First-principles data

Formula & Symmetry & Theory & Formation energy [eV per atom] \\
\hline
Cd2 S1 Se3 & Pm, no. 6 & r2SCAN+rVV10 & -0.42 \\
O4 Se1 Ti1 & P2$_1$2$_1$2$_1$, no. 19 & r2SCAN+rVV10 & -2.07 \\